Calculated properties

BaLiC12 (P6/mmm), spin-orbit: if heavy; isotropic Eliashberg theory in r²SCAN; Tc from the isotropic Eliashberg equations using r2SCAN with any SOC correction applied: 0.5 K
MgSnP2 (P-4m2), bands: hse06, direction: fastest, kelvin: 300, field: 20, length: 50; ensemble Monte Carlo (on r²SCAN's valleys corrected by HSE06); longitudinal electron mobility (∥ E, Monte Carlo): 1800 cm2/V·s